CsRb2Au3Bi2 (R-3m) was studied in PBEsol+D3 (remark: doubtful: it includes the strain energy of another functional's geometry), where its E_f equals -0.27 eV/atom.

orthorhombic HfZrTi2N4 (Pmmm, #47) was studied in DFT (PBEsol), where its E_f equals -1.86 eV/atom.